Relaxed structures from a DFT study of interstitial Ni at the C core of the basal 90° Shockley partial in SiC (P63mc)

They can include metastable forms and reference structures, such as a clean host or a free molecule. Learned potentials proposed many of the starting structures, and made any amorphous part.

The defect in the dipole's cell (C448NiSi448, charge -1, net moment 1 μB), relaxed in r2SCAN:
897
Lattice="19.5304 -20.1947 -1.4829 17.7455 20.1947 1.5496 0 0 12.3107" pbc="T T T"
C 6.999 -2.977 -0.079
Si 5.308 -2.265 -0.098
C 19.099 -17.971 -0.022
Si 20.894 -17.347 -0.024
C 20.982 -15.452 -0.004
C 15.689 -15.423 -0.004
Si 17.46 -14.802 0
Si 22.773 -14.827 0.001
C 17.5 -12.907 0.018
C 22.815 -12.922 0.024
Si 15.735 -12.276 0.019
Si 21.041 -12.286 0.023
Si 26.388 -12.313 0.045
C 10.429 -10.413 0.026
C 15.737 -10.396 0.034
C 21.053 -10.391 0.04
C 26.4 -10.396 0.05
Si 13.963 -9.779 0.035
Si 19.273 -9.76 0.041
Si 24.619 -9.745 0.047
C 8.649 -7.947 0.008
Si 10.42 -7.349 0.039
C 31.811 -5.318 0.033
Si 6.929 -4.848 -0.03
Si 28.18 -4.565 0.04
C 33.733 -2.813 0.005
C 28.17 -2.595 0.014
Si 31.964 -2.146 -0.005
C 13.943 -7.899 0.05
C 19.252 -7.864 0.057
C 24.617 -7.83 0.06
C 29.972 -7.824 0.052
Si 15.699 -7.261 0.057
Si 21.024 -7.23 0.061
Si 26.4 -7.172 0.061
C 10.414 -5.497 0.062
C 15.651 -5.378 0.078
C 20.971 -5.34 0.078
C 26.385 -5.254 0.073
Si 12.144 -4.811 0.077
Si 17.399 -4.73 0.082
Si 22.741 -4.69 0.083
C 12.097 -2.928 0.118
C 17.291 -2.838 0.101
C 22.623 -2.799 0.105
Si 10.33 -2.363 0.136
Si 15.5 -2.224 0.111
Si 20.801 -2.186 0.102
Si 26.219 -2.064 0.111
C 15.291 -0.337 0.136
C 20.577 -0.304 0.116
Si 18.781 0.321 0.112
C 25.816 -0.222 0.235
Si 13.479 0.271 0.169
Si 24.041 0.365 0.155
C 10.273 -0.521 0.309
Ni 9.079 0.807 1.043
C 7.846 -0.558 1.283
C 2.897 -0.322 1.426
C 29.639 -0.19 1.376
Si 4.713 0.281 1.386
C 4.92 2.176 1.442
Si 6.748 2.779 1.445
Si 18.239 -17.334 1.519
C 23.653 -15.472 1.537
C 18.327 -15.441 1.536
Si 14.831 -14.777 1.538
Si 20.107 -14.812 1.539
Si 7.767 -7.343 1.54
C 7.777 -5.484 1.526
C 4.42 -2.881 1.461
C 31 -2.759 1.544
Si 7.849 -2.381 1.471
Si 2.696 -2.218 1.462
Si 34.663 -2.185 1.538
Si 29.209 -2.037 1.522
C 34.876 -0.292 1.51
Si 36.672 0.331 1.516
Si 31.412 0.384 1.466
C 31.588 2.276 1.517
Si 33.356 2.881 1.527
Si 28.166 3.014 1.536
C 6.814 4.683 1.497
Si 29.948 5.449 1.549
C 12.207 9.778 1.55
Si 10.429 10.441 1.542
C 15.798 12.309 1.533
C 21.098 12.283 1.537
Si 17.581 12.93 1.531
Si 22.87 12.887 1.538
Si 12.24 12.977 1.531
C 17.639 14.822 1.512
C 22.903 14.764 1.516
Si 19.428 15.449 1.507
Si 14.095 15.486 1.51
C 19.543 17.346 1.478
Si 17.8 17.994 1.48
C 14.857 -12.892 1.555
C 20.151 -12.913 1.558
C 25.487 -12.943 1.578
Si 13.091 -12.272 1.556
Si 18.382 -12.283 1.559
Si 23.711 -12.293 1.568
C 13.088 -10.404 1.57
C 18.389 -10.394 1.576
C 23.725 -10.388 1.582
Si 11.313 -9.804 1.567
Si 16.614 -9.765 1.577
Si 21.942 -9.753 1.582
Si 27.291 -9.744 1.592
C 11.302 -7.941 1.577
C 16.59 -7.876 1.594
C 21.929 -7.851 1.597
C 27.296 -7.818 1.597
Si 13.055 -7.296 1.59
Si 18.354 -7.243 1.599
Si 23.708 -7.207 1.601
Si 29.079 -7.165 1.59
C 13.023 -5.421 1.614
C 18.299 -5.357 1.618
C 23.667 -5.311 1.617
C 29.092 -5.233 1.58
Si 9.537 -4.889 1.593
Si 14.762 -4.758 1.622
Si 20.059 -4.714 1.621
Si 30.923 -4.656 1.57
Si 25.447 -4.64 1.62
C 19.941 -2.822 1.64
C 25.35 -2.746 1.648
Si 18.138 -2.203 1.642
Si 23.49 -2.152 1.647
C 15.948 2.201 1.638
C 21.251 2.23 1.63
C 26.43 2.388 1.623
Si 12.327 2.763 1.627
Si 17.711 2.837 1.627
Si 22.993 2.874 1.628
C 12.244 4.669 1.595
C 17.62 4.727 1.602
C 22.924 4.761 1.601
C 28.18 4.869 1.55
Si 8.623 5.288 1.559
Si 14.029 5.332 1.596
Si 19.386 5.365 1.599
Si 24.669 5.427 1.591
C 8.636 7.218 1.552
C 13.994 7.24 1.574
C 19.342 7.258 1.579
C 24.645 7.301 1.577
C 29.955 7.321 1.565
Si 12.207 7.867 1.566
Si 17.562 7.88 1.574
Si 22.872 7.893 1.577
Si 28.18 7.92 1.567
C 17.551 9.77 1.556
C 22.857 9.767 1.563
Si 15.777 10.408 1.551
Si 21.09 10.396 1.556
Si 26.398 10.382 1.567
C 9.546 -3.042 1.65
C 14.674 -2.869 1.652
Si 12.898 -2.28 1.671
C 17.934 -0.317 1.654
C 23.207 -0.279 1.685
Si 16.131 0.307 1.671
Si 21.421 0.337 1.658
C 10.544 2.096 1.659
C 12.701 -0.398 1.774
Si 26.634 0.531 1.81
Si 10.881 0.1 1.922
Si 7.295 0.192 2.864
Si 28.816 0.542 2.885
C 6.983 -2.99 3.017
Si 5.298 -2.267 3.003
C 5.487 -0.368 2.956
C 32.243 -0.262 3.015
Si 2.049 0.318 2.978
Si 34.031 0.348 3.046
C 7.652 2.102 2.977
C 2.23 2.21 2.995
Si 4.042 2.824 2.991
Si 5.924 5.337 3.039
Si 22.062 15.418 3.048
Si 16.772 15.464 3.047
C 16.889 17.361 3.025
C 19.098 -17.97 3.056
Si 20.892 -17.346 3.056
C 20.981 -15.451 3.075
C 15.689 -15.423 3.074
Si 17.46 -14.801 3.077
Si 22.772 -14.826 3.08
C 17.499 -12.907 3.095
C 22.814 -12.92 3.102
Si 15.735 -12.276 3.096
Si 21.04 -12.286 3.101
Si 26.388 -12.311 3.123
C 10.429 -10.414 3.103
C 15.736 -10.396 3.112
C 21.053 -10.391 3.117
C 26.399 -10.395 3.128
Si 13.963 -9.778 3.112
Si 19.273 -9.76 3.118
Si 24.619 -9.745 3.125
C 8.647 -7.948 3.084
C 13.942 -7.899 3.128
C 19.252 -7.864 3.135
C 24.617 -7.83 3.137
C 29.972 -7.824 3.129
Si 10.418 -7.349 3.112
Si 15.699 -7.26 3.136
Si 21.024 -7.23 3.139
Si 26.4 -7.172 3.139
C 10.407 -5.495 3.132
C 31.811 -5.318 3.111
Si 6.923 -4.856 3.055
Si 28.18 -4.565 3.117
C 33.734 -2.813 3.083
C 28.17 -2.595 3.091
Si 31.964 -2.146 3.072
C 34.204 2.24 3.064
C 29.009 2.398 3.058
Si 30.763 2.94 3.061
C 9.524 4.623 3.115
C 14.942 4.711 3.14
C 20.28 4.738 3.141
C 25.548 4.83 3.131
C 30.813 4.818 3.084
Si 11.323 5.293 3.125
Si 16.717 5.354 3.137
Si 22.036 5.38 3.137
Si 27.303 5.463 3.097
C 11.311 7.218 3.105
C 16.674 7.252 3.116
C 21.998 7.268 3.118
C 27.296 7.327 3.104
Si 9.531 7.867 3.092
Si 14.888 7.873 3.11
Si 20.223 7.883 3.115
Si 25.522 7.911 3.112
C 9.537 9.788 3.081
C 14.882 9.772 3.092
C 20.207 9.767 3.097
C 25.512 9.775 3.106
Si 13.105 10.418 3.086
Si 18.438 10.403 3.092
Si 23.739 10.387 3.099
C 13.125 12.328 3.072
C 18.455 12.298 3.073
C 23.739 12.262 3.082
Si 14.917 12.945 3.069
Si 20.231 12.916 3.072
C 14.972 14.839 3.052
C 20.282 14.804 3.051
C 15.65 -5.377 3.158
C 20.971 -5.34 3.156
C 26.385 -5.254 3.15
Si 12.139 -4.818 3.157
Si 17.399 -4.729 3.161
Si 22.741 -4.69 3.161
C 12.085 -2.933 3.199
C 17.289 -2.837 3.182
C 22.623 -2.799 3.183
Si 10.313 -2.419 3.236
Si 15.499 -2.221 3.194
Si 20.801 -2.186 3.18
Si 26.22 -2.064 3.188
C 15.298 -0.334 3.228
C 20.578 -0.304 3.195
Si 18.782 0.322 3.191
Si 24.043 0.365 3.233
C 13.26 2.17 3.188
C 18.611 2.215 3.17
C 23.867 2.259 3.171
Si 9.549 2.69 3.153
Si 15.033 2.82 3.173
Si 20.364 2.851 3.165
Si 25.574 2.962 3.16
C 25.818 -0.222 3.312
Si 13.489 0.279 3.286
C 9.916 -0.599 3.541
C 8.285 -0.56 4.2
C 4.413 -2.886 4.548
Si 7.877 -2.397 4.53
Si 2.691 -2.218 4.548
C 2.882 -0.32 4.524
C 29.638 -0.19 4.453
Si 4.687 0.293 4.496
Si 31.411 0.384 4.543
C 4.919 2.185 4.527
Si 6.762 2.776 4.534
C 17.991 19.89 4.538
Si 18.237 -17.332 4.597
C 23.652 -15.467 4.617
C 18.327 -15.44 4.613
Si 14.831 -14.777 4.616
Si 20.106 -14.811 4.616
C 14.857 -12.893 4.633
C 20.151 -12.912 4.636
Si 13.091 -12.272 4.634
Si 18.382 -12.282 4.637
Si 23.711 -12.292 4.646
C 13.088 -10.404 4.647
Si 11.312 -9.804 4.644
Si 7.765 -7.353 4.619
C 7.774 -5.499 4.604
Si 30.922 -4.655 4.647
C 30.999 -2.759 4.621
Si 34.662 -2.185 4.617
Si 29.209 -2.037 4.599
C 34.875 -0.292 4.589
Si 36.671 0.332 4.596
C 31.587 2.276 4.595
Si 33.356 2.881 4.604
Si 28.166 3.014 4.613
C 6.814 4.681 4.577
C 28.18 4.869 4.628
Si 8.623 5.289 4.637
Si 29.948 5.448 4.627
C 8.636 7.22 4.63
C 29.955 7.321 4.642
Si 12.205 7.865 4.643
Si 28.18 7.92 4.644
C 12.206 9.777 4.626
C 17.55 9.77 4.634
C 22.857 9.766 4.639
Si 10.429 10.441 4.62
Si 15.776 10.407 4.628
Si 21.089 10.395 4.633
Si 26.398 10.381 4.644
C 15.797 12.308 4.61
C 21.096 12.281 4.615
Si 17.581 12.93 4.608
Si 22.868 12.884 4.617
Si 12.24 12.977 4.608
C 17.638 14.822 4.59
C 22.898 14.759 4.597
Si 19.427 15.449 4.586
Si 14.095 15.486 4.588
C 19.542 17.346 4.56
Si 17.799 17.994 4.56
C 25.487 -12.943 4.656
C 18.389 -10.394 4.653
C 23.725 -10.388 4.66
Si 16.614 -9.765 4.655
Si 21.942 -9.753 4.66
Si 27.291 -9.743 4.67
C 11.301 -7.94 4.652
C 16.59 -7.876 4.672
C 21.929 -7.851 4.675
C 27.296 -7.817 4.675
Si 13.054 -7.297 4.668
Si 18.354 -7.243 4.677
Si 23.708 -7.207 4.679
Si 29.079 -7.164 4.667
C 13.02 -5.423 4.692
C 18.299 -5.356 4.696
C 23.667 -5.311 4.695
C 29.092 -5.233 4.657
Si 9.536 -4.922 4.68
Si 14.755 -4.753 4.699
Si 20.059 -4.713 4.699
Si 25.448 -4.64 4.697
C 9.546 -3.096 4.745
C 14.657 -2.859 4.727
C 19.941 -2.822 4.718
C 25.351 -2.746 4.725
Si 12.872 -2.261 4.748
Si 18.138 -2.202 4.721
Si 23.491 -2.152 4.725
C 17.938 -0.316 4.735
Si 21.423 0.337 4.735
C 10.513 2.081 4.724
C 15.949 2.203 4.716
C 21.252 2.23 4.707
C 26.43 2.388 4.7
Si 12.312 2.767 4.713
Si 17.712 2.839 4.705
Si 22.994 2.874 4.705
C 12.24 4.67 4.673
C 17.62 4.728 4.68
C 22.924 4.761 4.679
Si 14.025 5.331 4.673
Si 19.386 5.365 4.676
Si 24.669 5.427 4.669
C 13.993 7.239 4.651
C 19.342 7.258 4.656
C 24.645 7.301 4.654
Si 17.562 7.88 4.652
Si 22.872 7.893 4.654
C 12.593 -0.376 4.827
C 23.209 -0.278 4.762
Si 16.135 0.309 4.753
Si 26.634 0.531 4.888
Si 10.709 0.179 4.968
Si 7.482 0.203 5.846
C 5.601 -0.362 5.975
Si 28.816 0.542 5.962
C 19.095 -17.969 6.134
Si 20.889 -17.342 6.132
Si 6.929 -4.855 6.129
C 7.002 -2.981 6.083
Si 5.32 -2.258 6.067
Si 31.964 -2.146 6.15
C 32.241 -0.262 6.092
Si 2.042 0.321 6.063
Si 34.029 0.348 6.123
C 7.68 2.105 6.052
C 2.229 2.214 6.075
C 34.203 2.24 6.142
C 29.009 2.398 6.136
Si 4.043 2.831 6.07
Si 30.763 2.94 6.139
Si 5.925 5.337 6.117
C 13.125 12.328 6.149
Si 14.917 12.945 6.146
Si 20.23 12.915 6.15
C 14.972 14.839 6.13
C 20.28 14.803 6.13
Si 22.059 15.415 6.13
Si 16.772 15.464 6.126
C 16.888 17.361 6.104
C 15.689 -15.423 6.151
C 20.979 -15.448 6.152
Si 17.46 -14.801 6.155
Si 22.77 -14.823 6.158
C 17.499 -12.907 6.173
C 22.813 -12.919 6.18
Si 15.735 -12.276 6.174
Si 21.04 -12.285 6.179
Si 26.388 -12.31 6.2
C 10.43 -10.414 6.181
C 15.736 -10.396 6.19
C 21.052 -10.39 6.195
C 26.399 -10.394 6.206
Si 13.963 -9.779 6.19
Si 19.272 -9.76 6.196
Si 24.619 -9.744 6.203
C 8.648 -7.952 6.163
C 13.942 -7.899 6.205
C 19.252 -7.864 6.212
C 24.617 -7.83 6.215
C 29.972 -7.823 6.207
Si 10.42 -7.357 6.194
Si 15.698 -7.259 6.213
Si 21.025 -7.23 6.216
Si 26.4 -7.172 6.217
C 10.411 -5.508 6.217
C 15.647 -5.375 6.234
C 20.972 -5.34 6.234
C 26.385 -5.254 6.228
C 31.81 -5.318 6.188
Si 12.139 -4.818 6.235
Si 17.397 -4.728 6.237
Si 22.742 -4.69 6.239
Si 28.18 -4.565 6.195
C 33.732 -2.813 6.16
C 28.17 -2.595 6.169
C 18.614 2.216 6.246
C 23.867 2.259 6.249
Si 9.545 2.692 6.212
Si 15.03 2.819 6.248
Si 20.366 2.852 6.242
Si 25.574 2.962 6.238
C 9.528 4.627 6.191
C 14.941 4.711 6.217
C 20.281 4.739 6.219
C 25.548 4.83 6.209
C 30.813 4.818 6.162
Si 11.323 5.297 6.203
Si 16.716 5.354 6.214
Si 22.037 5.381 6.214
Si 27.303 5.463 6.175
C 11.311 7.22 6.183
C 16.674 7.252 6.193
C 21.998 7.268 6.196
C 27.296 7.327 6.182
Si 9.531 7.868 6.169
Si 14.887 7.873 6.188
Si 20.223 7.883 6.192
Si 25.522 7.911 6.19
C 9.537 9.79 6.159
C 14.882 9.772 6.169
C 20.207 9.767 6.175
C 25.512 9.774 6.184
Si 13.105 10.418 6.163
Si 18.438 10.402 6.169
Si 23.738 10.384 6.177
C 18.454 12.297 6.151
C 23.737 12.257 6.16
C 12.083 -2.932 6.277
C 17.284 -2.835 6.257
C 22.624 -2.799 6.261
Si 10.316 -2.41 6.308
Si 15.49 -2.219 6.267
Si 20.802 -2.186 6.258
Si 26.22 -2.064 6.266
C 15.27 -0.332 6.292
C 20.582 -0.303 6.271
Si 13.442 0.278 6.338
Si 18.788 0.323 6.267
Si 24.043 0.365 6.311
C 13.255 2.171 6.261
C 25.818 -0.222 6.39
C 9.896 -0.576 6.609
C 8.306 -0.56 7.271
C 29.637 -0.19 7.531
Si 4.747 0.291 7.539
C 4.426 -2.879 7.616
Si 7.886 -2.394 7.606
Si 2.702 -2.216 7.618
C 2.917 -0.319 7.583
Si 31.41 0.384 7.621
C 4.931 2.184 7.596
Si 6.774 2.766 7.601
C 19.539 17.345 7.64
Si 17.797 17.994 7.64
C 17.986 19.89 7.621
Si 18.237 -17.332 7.675
C 23.653 -15.469 7.691
C 18.326 -15.44 7.691
Si 14.831 -14.778 7.693
Si 20.106 -14.811 7.695
C 14.858 -12.893 7.71
C 20.15 -12.912 7.714
C 25.487 -12.944 7.732
Si 13.091 -12.273 7.712
Si 18.382 -12.282 7.715
Si 23.711 -12.293 7.724
C 13.089 -10.405 7.725
C 18.389 -10.394 7.731
C 23.726 -10.388 7.738
Si 11.313 -9.807 7.723
Si 16.613 -9.765 7.732
Si 21.942 -9.753 7.737
Si 27.291 -9.742 7.747
C 11.303 -7.944 7.733
C 16.59 -7.875 7.748
Si 7.767 -7.352 7.696
Si 13.055 -7.297 7.746
Si 29.079 -7.164 7.745
C 7.778 -5.495 7.681
C 29.092 -5.233 7.735
Si 30.922 -4.655 7.725
C 30.999 -2.759 7.699
Si 34.66 -2.185 7.694
Si 29.208 -2.037 7.677
C 34.871 -0.292 7.666
Si 36.664 0.333 7.673
C 31.587 2.276 7.673
Si 33.355 2.881 7.682
Si 28.166 3.014 7.691
C 6.818 4.677 7.652
C 28.18 4.869 7.705
Si 8.626 5.291 7.71
Si 14.027 5.334 7.75
Si 24.669 5.427 7.747
Si 29.948 5.448 7.704
C 8.636 7.222 7.706
C 13.994 7.241 7.729
C 19.342 7.259 7.734
C 24.645 7.301 7.732
C 29.955 7.321 7.72
Si 12.206 7.867 7.72
Si 17.562 7.88 7.729
Si 22.872 7.892 7.732
Si 28.18 7.92 7.722
C 12.206 9.779 7.704
C 17.551 9.771 7.711
C 22.857 9.765 7.718
Si 10.429 10.443 7.697
Si 15.776 10.408 7.705
Si 21.089 10.395 7.711
Si 26.398 10.379 7.722
C 15.797 12.308 7.688
C 21.097 12.281 7.692
Si 17.581 12.93 7.686
Si 22.87 12.884 7.694
Si 12.24 12.977 7.686
C 17.638 14.822 7.668
C 22.903 14.76 7.674
Si 19.426 15.448 7.665
Si 14.094 15.486 7.665
C 21.929 -7.851 7.753
C 27.296 -7.817 7.753
Si 18.354 -7.243 7.753
Si 23.708 -7.207 7.757
C 13.021 -5.423 7.769
C 18.299 -5.356 7.772
C 23.667 -5.311 7.772
Si 9.541 -4.917 7.758
Si 14.756 -4.752 7.777
Si 20.059 -4.713 7.776
Si 25.448 -4.64 7.775
C 9.556 -3.086 7.821
C 14.658 -2.859 7.804
C 19.941 -2.822 7.793
C 25.351 -2.746 7.803
Si 12.874 -2.26 7.824
Si 18.138 -2.202 7.795
Si 23.491 -2.152 7.803
C 17.938 -0.316 7.803
C 23.209 -0.278 7.84
Si 16.135 0.309 7.814
Si 21.423 0.337 7.813
C 10.518 2.087 7.787
C 15.952 2.204 7.788
C 21.252 2.23 7.785
C 26.43 2.388 7.778
Si 12.315 2.771 7.787
Si 17.713 2.839 7.78
Si 22.993 2.874 7.783
C 12.242 4.674 7.75
C 17.621 4.728 7.756
C 22.924 4.761 7.757
Si 19.387 5.366 7.753
C 12.594 -0.374 7.9
Si 10.713 0.187 8.038
Si 26.634 0.531 7.967
Si 7.494 0.202 8.924
C 5.609 -0.362 9.047
Si 28.816 0.542 9.04
Si 5.325 -2.258 9.141
Si 2.047 0.321 9.122
C 7.689 2.104 9.128
C 2.23 2.214 9.146
Si 4.043 2.828 9.138
C 19.098 -17.97 9.21
Si 20.892 -17.346 9.207
C 20.981 -15.451 9.229
C 15.689 -15.423 9.229
Si 17.46 -14.801 9.233
Si 22.772 -14.827 9.234
C 8.648 -7.951 9.241
Si 6.931 -4.854 9.205
C 7.005 -2.981 9.157
C 33.732 -2.813 9.238
C 28.17 -2.595 9.247
Si 31.963 -2.146 9.228
C 32.241 -0.262 9.17
Si 34.028 0.348 9.202
C 34.203 2.24 9.22
C 29.009 2.398 9.213
Si 30.763 2.94 9.217
C 30.813 4.817 9.24
Si 5.926 5.334 9.191
Si 9.532 7.87 9.245
C 9.537 9.791 9.236
C 14.883 9.773 9.247
Si 13.105 10.419 9.241
Si 18.439 10.403 9.247
C 13.125 12.328 9.227
C 18.455 12.298 9.228
C 23.739 12.257 9.237
Si 14.917 12.945 9.224
Si 20.232 12.916 9.227
C 14.971 14.839 9.207
C 20.284 14.804 9.207
Si 22.064 15.419 9.204
Si 16.771 15.464 9.203
C 16.885 17.36 9.182
C 17.499 -12.907 9.251
C 22.814 -12.921 9.258
Si 15.735 -12.276 9.252
Si 21.04 -12.286 9.257
Si 26.387 -12.31 9.277
C 10.43 -10.414 9.259
C 15.737 -10.396 9.267
C 21.053 -10.391 9.273
C 26.399 -10.394 9.283
Si 13.963 -9.779 9.267
Si 19.273 -9.76 9.273
Si 24.619 -9.744 9.28
C 13.943 -7.899 9.283
C 19.252 -7.864 9.29
C 24.617 -7.83 9.293
C 29.972 -7.824 9.285
Si 10.421 -7.355 9.272
Si 15.698 -7.26 9.29
Si 21.024 -7.23 9.294
Si 26.4 -7.172 9.295
C 10.413 -5.506 9.294
C 15.65 -5.376 9.31
C 20.971 -5.34 9.311
C 26.385 -5.254 9.306
C 31.81 -5.318 9.266
Si 12.141 -4.818 9.312
Si 17.399 -4.729 9.314
Si 22.741 -4.69 9.316
Si 28.18 -4.565 9.273
C 17.289 -2.837 9.332
C 22.623 -2.799 9.338
Si 15.499 -2.22 9.34
Si 20.801 -2.186 9.335
Si 26.22 -2.064 9.344
C 20.578 -0.304 9.348
Si 18.782 0.322 9.343
C 13.27 2.175 9.329
C 18.612 2.216 9.323
C 23.866 2.259 9.327
Si 9.556 2.699 9.273
Si 15.038 2.823 9.321
Si 20.365 2.851 9.32
Si 25.574 2.962 9.316
C 9.53 4.632 9.265
C 14.945 4.714 9.294
C 20.28 4.738 9.296
C 25.548 4.83 9.287
Si 11.326 5.302 9.279
Si 16.719 5.356 9.291
Si 22.037 5.38 9.292
Si 27.303 5.463 9.253
C 11.312 7.223 9.261
C 16.675 7.254 9.271
C 21.998 7.268 9.274
C 27.296 7.327 9.26
Si 14.889 7.875 9.265
Si 20.223 7.883 9.27
Si 25.522 7.91 9.268
C 20.208 9.767 9.253
C 25.512 9.773 9.262
Si 23.739 10.384 9.254
C 12.089 -2.932 9.354
Si 10.325 -2.401 9.386
C 15.297 -0.333 9.355
Si 13.489 0.281 9.388
Si 24.042 0.365 9.389
C 25.817 -0.222 9.469
C 9.92 -0.561 9.681
C 8.303 -0.567 10.358
C 2.893 -0.321 10.646
C 29.637 -0.19 10.61
Si 4.708 0.29 10.592
C 4.42 -2.884 10.685
Si 7.891 -2.397 10.682
Si 2.697 -2.218 10.69
C 34.875 -0.292 10.743
Si 36.671 0.332 10.748
Si 31.41 0.384 10.699
C 4.921 2.181 10.665
Si 6.763 2.76 10.668
C 6.818 4.674 10.726
C 17.638 14.822 10.745
C 22.905 14.76 10.75
Si 19.427 15.449 10.74
Si 14.094 15.486 10.743
C 19.541 17.345 10.711
Si 17.799 17.994 10.713
C 17.989 19.89 10.688
Si 18.239 -17.333 10.752
C 23.654 -15.473 10.769
C 18.327 -15.441 10.769
Si 14.831 -14.777 10.771
Si 20.107 -14.812 10.772
C 14.857 -12.893 10.788
C 20.151 -12.913 10.792
C 25.488 -12.944 10.809
Si 13.091 -12.272 10.789
Si 18.382 -12.283 10.793
Si 23.711 -12.293 10.801
C 13.088 -10.404 10.803
C 18.389 -10.394 10.809
C 23.726 -10.389 10.815
Si 11.313 -9.805 10.801
Si 16.614 -9.765 10.81
Si 21.942 -9.753 10.815
Si 27.291 -9.743 10.825
C 11.303 -7.941 10.812
C 16.59 -7.876 10.826
C 21.929 -7.851 10.83
C 27.296 -7.817 10.831
Si 7.767 -7.348 10.773
Si 13.055 -7.296 10.824
Si 18.354 -7.243 10.831
Si 23.708 -7.207 10.834
Si 29.079 -7.165 10.823
C 7.779 -5.492 10.758
C 13.024 -5.422 10.847
C 18.3 -5.357 10.849
C 29.092 -5.233 10.813
Si 9.544 -4.911 10.834
Si 30.922 -4.656 10.803
C 30.999 -2.759 10.777
Si 34.662 -2.185 10.771
Si 29.208 -2.037 10.755
C 10.555 2.109 10.832
C 31.587 2.276 10.751
Si 33.355 2.881 10.76
Si 28.166 3.014 10.769
C 12.252 4.683 10.826
C 17.621 4.727 10.835
C 22.924 4.761 10.834
C 28.18 4.869 10.783
Si 8.621 5.297 10.779
Si 14.034 5.339 10.827
Si 19.386 5.365 10.831
Si 24.669 5.427 10.824
Si 29.948 5.448 10.782
C 8.635 7.224 10.783
C 13.997 7.244 10.806
C 19.342 7.258 10.812
C 24.645 7.301 10.81
C 29.955 7.321 10.798
Si 12.208 7.868 10.797
Si 17.563 7.88 10.807
Si 22.872 7.893 10.81
Si 28.18 7.92 10.8
C 12.207 9.78 10.782
C 17.551 9.771 10.789
C 22.857 9.766 10.796
Si 10.429 10.442 10.775
Si 15.777 10.408 10.783
Si 21.09 10.395 10.789
Si 26.398 10.38 10.8
C 15.798 12.309 10.766
C 21.098 12.282 10.77
Si 17.581 12.93 10.764
Si 22.87 12.885 10.771
Si 12.24 12.977 10.764
C 23.667 -5.311 10.85
Si 14.76 -4.755 10.854
Si 20.059 -4.714 10.853
Si 25.447 -4.64 10.853
C 9.561 -3.083 10.894
C 14.671 -2.863 10.879
C 19.941 -2.822 10.872
C 25.35 -2.746 10.881
Si 12.893 -2.262 10.895
Si 18.138 -2.203 10.873
Si 23.49 -2.152 10.88
C 12.682 -0.375 10.932
C 17.935 -0.317 10.884
C 23.207 -0.279 10.918
Si 16.132 0.307 10.894
Si 21.421 0.337 10.89
C 15.95 2.202 10.867
C 21.251 2.23 10.863
C 26.43 2.388 10.856
Si 12.337 2.785 10.853
Si 17.712 2.838 10.859
Si 22.993 2.874 10.861
Si 10.862 0.206 11.043
Si 26.634 0.531 11.044
Si 7.375 0.153 11.985
C 5.52 -0.373 12.096
Si 28.816 0.542 12.119
C 32.243 -0.262 12.248
Si 2.051 0.318 12.202
C 7.642 2.115 12.205
C 2.231 2.21 12.224
Si 4.044 2.822 12.216
Si 34.031 0.348 12.279
C 34.204 2.24 12.297
C 29.009 2.398 12.291
Si 9.575 2.749 12.29
Si 30.763 2.94 12.295
C 9.532 4.649 12.337
C 30.813 4.818 12.317
Si 5.926 5.334 12.267
Si 27.303 5.463 12.33
C 11.314 7.224 12.338
C 16.674 7.252 12.349
C 27.296 7.327 12.338
Si 9.531 7.868 12.324
Si 14.889 7.875 12.344
Si 20.223 7.883 12.348
Si 25.522 7.911 12.346
C 9.537 9.789 12.314
C 14.883 9.773 12.325
C 20.208 9.767 12.331
C 25.512 9.774 12.34
Si 13.105 10.418 12.319
Si 18.438 10.403 12.325
Si 23.739 10.385 12.332
C 13.125 12.328 12.305
C 18.455 12.298 12.306
C 23.739 12.26 12.315
Si 14.917 12.945 12.302
Si 20.231 12.916 12.305
C 14.972 14.839 12.285
C 20.282 14.804 12.283
Si 22.062 15.417 12.278
Si 16.772 15.464 12.28
C 16.888 17.361 12.258
C 13.261 2.165 12.412
C 18.611 2.215 12.402
C 23.866 2.259 12.404
Si 15.035 2.818 12.403
Si 20.364 2.851 12.398
Si 25.574 2.962 12.393
C 14.943 4.711 12.372
C 20.28 4.738 12.374
C 25.547 4.83 12.364
Si 11.335 5.306 12.357
Si 16.718 5.354 12.37
Si 22.036 5.38 12.37
C 21.998 7.268 12.351
C 17.992 19.89 13.768
